Calculated properties

* amorphous Al50Si35Sc15 oxide: DFT (r2SCAN) (remark: a learned potential made the glass) formation energy per atom (ΔE_f) -3.111 eV/atom
* glassy Te-Sb-Ge (24 at.% Sb and 6 at.% Ge, balance Te): r2SCAN+D3 (remark: a learned potential made the glass) formation energy per atom (ΔE_f) 0.0198 eV/atom
* glassy SiSrYON (17.9 at.% Si, 12.3 at.% Sr, 12.3 at.% Y, 39.1 at.% O and 18.4 at.% N): DFT (r2SCAN) (remark: a learned potential made the glass) formation energy per atom (ΔE_f) -2.668 eV/atom
* amorphous Si45Al28Sr27 oxide: DFT (r2SCAN) (remark: a learned potential made the glass) formation energy per atom (ΔE_f) -3.123 eV/atom
* glassy S-Sb-Ge-Si (24 at.% Sb, 19 at.% Ge and 14 at.% Si, balance S): r2SCAN+D3 (remark: a learned potential made the glass) formation energy per atom (ΔE_f) -0.259 eV/atom
* glassy Se-As-Ge (34 at.% As and 11.5 at.% Ge, balance Se): r2SCAN+D3 (remark: a learned potential made the glass) formation energy per atom (ΔE_f) -0.0707 eV/atom
* glassy Se-As-S-Ge (20 at.% As, 14.6 at.% S and 7 at.% Ge, balance Se): r2SCAN+D3 (remark: a learned potential made the glass) formation energy per atom (ΔE_f) -0.0418 eV/atom
* glassy Se-Ga-Ge-Sb (12 at.% Ga, 11.5 at.% Ge and 8 at.% Sb, balance Se): r2SCAN+D3 (remark: a learned potential made the glass) formation energy per atom (ΔE_f) -0.265 eV/atom
* glassy Se-Ge-Te (27 at.% Ge and 17.5 at.% Te, balance Se): r2SCAN+D3 (remark: a learned potential made the glass) formation energy per atom (ΔE_f) -0.116 eV/atom
* glassy silicon magnesium tantalum oxide (Mg/(Si+Mg+Ta) = 0.4, Ta/(Si+Mg+Ta) = 0.09): DFT (r2SCAN) (remark: a learned potential made the glass) formation energy per atom (ΔE_f) -2.918 eV/atom
* glassy Te-Se-As (28.4 at.% Se and 19 at.% As, balance Te): r2SCAN+D3 (remark: a learned potential made the glass) formation energy per atom (ΔE_f) 0.0682 eV/atom
* glassy Te-Ge (17 at.% Ge, balance Te): r2SCAN+D3 (remark: a learned potential made the glass) formation energy per atom (ΔE_f) 0.0778 eV/atom
* amorphous Si51Al31Y18 oxynitride with 15% N: DFT (r2SCAN) (remark: a learned potential made the glass) formation energy per atom (ΔE_f) -2.827 eV/atom
* glassy Se-Sb-Te (24 at.% Sb and 19.8 at.% Te, balance Se): r2SCAN+D3 (remark: a learned potential made the glass) formation energy per atom (ΔE_f) -0.0630 eV/atom
* glassy aluminum scandium silicon oxide (Sc/(Al+Sc+Si) = 0.3, Si/(Al+Sc+Si) = 0.2): DFT (r2SCAN) (remark: a learned potential made the glass) formation energy per atom (ΔE_f) -3.245 eV/atom
* glassy SiON (34.6 at.% Si, 57.5 at.% O and 7.8 at.% N): DFT (r2SCAN) (remark: a learned potential made the glass) formation energy per atom (ΔE_f) -2.65 eV/atom